Computed values

When the reaction cyclo[C(C(CH2)(CH3))CHCHC(CH2)CHCH]* → cyclo[C(C(CH)(CH3))CHCHC(CH2)CHCH]* + H* on Ru(0001) is calculated with r2SCAN+rVV10//rev-vdW-DF2 (remark: the same calculation in rev-vdW-DF2 missed its lab check), the activation energy from the adsorbed reactant is 0.52 eV.